## Cs₂MnFeS₄ [Imm2], (001)-plane biaxial strain: -1%
DFT (PBE) results
remark: not the ground state
maximum first-shell bond length around iron: 2.216 Å
εzz (z normal to the (001) plane): 0.231 %

## Ge₂SbAlS₅, two-dimensional structure, under an in-plane biaxial strain of -0.8%
HSE06 hybrid DFT results
theoretical energy band gap: 0.72 eV

## Mg3ZnO4 [P-6m2]
DFT (PBEsol) results
E_form: -2.43 eV atom⁻¹

## Ag6Al5InO12 [P-31m]
HSE06@PBE results
theoretical energy band gap: 2.63 eV